Crystal & System & Theory & Heat of formation [eV atom⁻¹] \\
\hline
Cd$_4$Se$_3$Te & two-dimensional (2D) nanosheet & DFT-PBEsol & -0.30 \\